First-principles data

According to r2SCAN + SOC, hole-type charge carriers in Ba3Rh(CN)3 (P6_3/m) (remark: The undoped crystal's own electrons and holes change the coefficient by 10 μV/K or more up to 10¹⁹ per cm³ at 600 K and up to 10²⁰ at 900 K, and the second set's often at heavier doping and lower temperature too. Those values, of which some even have their sign reversed, hang on the gap, and on giving electrons and holes the same relaxation time. r2SCAN usually makes a gap too narrow. HSE06 gives these bands a gap of 0.97 eV) has a Seebeck coefficient S at T = 300 K and doping concentration 1e+18 cm⁻³ of 680 μV/K, a Seebeck coefficient S at T = 300 K and doping concentration 1e+19 cm⁻³ of 481 μV/K, a Seebeck coefficient S at T = 300 K and doping concentration 1e+20 cm⁻³ of 283 μV/K and a Seebeck coefficient S at T = 300 K and doping concentration 1e+21 cm⁻³ of 88 μV/K. At the HSE06 + SOC level, holes in YScO2Te (P21/m) shows a Seebeck coefficient S at T = 300 K and doping concentration 1e+18 cm⁻³ of 489 μV/K, a Seebeck coefficient S at T = 300 K and doping concentration 1e+19 cm⁻³ of 295 μV/K, a Seebeck coefficient S at T = 300 K and doping concentration 1e+20 cm⁻³ of 129 μV/K and a Seebeck coefficient S at T = 300 K and doping concentration 1e+21 cm⁻³ of 24 μV/K.